First-principles data

Ta monomer on Pd(100) by DFT-PBEsol (remark: the same calculation in r2SCAN+rVV10 missed its lab check on metal adatoms; one such structure, met by chance) => E_ad from the free atom, after surface incorporation or rearrangement -10.813 eV